According to DD-r2SCAN + one-dimensional multiphonon theory with HSE06 coupling, interstitial B in monoclinic HfO2 [P21/c] (net spin 1 μB at charge 0 and 0 μB at charge -1) (remark: one charge is never the lowest (negative U); one vibration describes it poorly; near or past the s-wave limit, so it only shows fast capture; such values missed their lab check badly, and real capture can be far faster) has a direct NMP electron capture cross section, 300 K, charge state 0 of 2.7e-13 cm².
At the r2SCAN + one-dimensional multiphonon theory with HSE06 coupling level, the point defect Na_i in α-quartz silica [P3_221, #154] (total magnetization (μB): 1 for q = 0, 0 for q = -1, metastable minimum for q = -1) (remark: one charge is never the lowest (negative U); one vibration describes it poorly; near or past the s-wave limit, so it only shows fast capture; such values missed their lab check badly, and real capture can be far faster) shows a direct NMP electron capture cross section, 300 K, charge state 0 of 9.1e-18 cm².